Calculated properties

Mg3ZrAg4 (space group P4/mmm) / HSE06 hybrid DFT / electronic DOS in a window of about ±0.2 eV centered on the Fermi energy 0.410 states/eV per atom / G_VRH 28.68 GPa / E_VRH 76.15 GPa / elastic stiffness coefficient c11 131.0 GPa / elastic stiffness coefficient c12 22.60 GPa / elastic stiffness coefficient c13 66.40 GPa
LaRu2B2 (space group Fddd) / optB88-vdW / electronic DOS in a window of about ±0.2 eV centered on the Fermi energy 0.439 states/eV per atom
ZrNb (space group P4/nmm) / r2SCAN meta-GGA / electronic DOS in a window of about ±0.2 eV centered on the Fermi energy 1.345 states/eV per atom / average vF 3.892 10⁵ m/s / directionally averaged bare plasma frequency 5.748 eV / ab-plane unscreened plasma frequency 6.246 eV / ρ × λ (directional average) 6.836 10⁻¹⁶ Ω m² / basal-plane resistivity scaling figure of merit (ρ0λ) 5.719 10⁻¹⁶ Ω m²
Hf2W3CN4 (space group P3m1) / r2SCAN meta-GGA / electronic DOS in a window of about ±0.2 eV centered on the Fermi energy 0.355 states/eV per atom
CdO (space group Fm-3m) / PBEsol+D3(BJ) / electronic DOS in a window of about ±0.2 eV centered on the Fermi energy 0.220 states/eV per atom / average vF 2.417 10⁵ m/s
Hf2TaTiN2 (space group Amm2) / HSE06 hybrid DFT / electronic DOS in a window of about ±0.2 eV centered on the Fermi energy 0.305 states/eV per atom
anti-ThCr2Si2-type La2BiO2, biaxially strained by -1.6% in the (001) plane / r2SCAN meta-GGA / electronic DOS in a window of about ±0.2 eV centered on the Fermi energy 0.147 states/eV per atom / strain energy per atom 5.349 meV atom⁻¹ / mean in-plane stress (negative in compression) -2.334 GPa
ZrTiPt (space group P4/nmm) / r2SCAN meta-GGA / electronic DOS in a window of about ±0.2 eV centered on the Fermi energy 0.578 states/eV per atom
HfAuZn2 (space group F-43m), on the lattice of HfPdZn2 / HSE12 / electronic DOS in a window of about ±0.2 eV centered on the Fermi energy 0.261 states/eV per atom / average vF 8.869 10⁵ m/s
ordered Ba0.5Sr0.5PtGe3 (space group Amm2), uniaxial ε_[001] = -1.5%, ε⊥ = 0 / r2SCAN+SOC / electronic DOS in a window of about ±0.2 eV centered on the Fermi energy 0.307 states/eV per atom / strain energy per atom 2.193 meV atom⁻¹ / axial stress under uniaxial loading (tensile positive) -2.276 GPa
Zn3Si (space group Pmm2) / GGA-PBEsol / electronic DOS in a window of about ±0.2 eV centered on the Fermi energy 0.297 states/eV per atom / average vF 11.90 10⁵ m/s
BaMgAl (space group I4/mmm) / r2SCAN meta-GGA / electronic DOS in a window of about ±0.2 eV centered on the Fermi energy 0.634 states/eV per atom